α-cristobalite SiO2(101) at a hydroxyl coverage of 4.9 nm⁻² (one OH per silanol Si), reaction Zn-O-H* + LaCp3 → Zn-O-La(C5H5)2* + CpH (next cycle's ligand exchange; following O-H* + ZnMe2 → O-ZnMe* + CH4 and then O-ZnMe* + H2O → O-Zn(OH)* + CH4; the grafted Zn is bonded to one O and one OH of the surface), 1.63 nm² surface cell by transition-state theory on r²SCAN+rVV10 (remark: this method missed its lab check on barriers; other bonds change too; the products lie above the transition state) => log10 k for the surface reaction of the adsorbed reactant (k in s⁻¹, 100 °C) 9.5, log10 k for the surface reaction of the adsorbed reactant (k in s⁻¹, 200 °C) 10.3, log10 k for the surface reaction of the adsorbed reactant (k in s⁻¹, 300 °C) 10.8, log10 k for the surface reaction of the adsorbed reactant (k in s⁻¹, 400 °C) 11.1
m-HfO2(-111) carrying 2.3 terminal OH/nm², 2.3 bridging OH/nm² and 2.3 H2O/nm², reaction O-H* + SiH3(NiPr2) → O-SiH3* + HNiPr2 (first ligand exchange), surface cell area 1.31 nm² by ωB97M-V//r²SCAN+rVV10 (remark: r2SCAN+rVV10 missed its lab check on barriers; a higher saddle may lie on the way) => surface reaction barrier from the adsorbed reactant, E_act 0.44 eV, E_TS relative to separated reactants -0.35 eV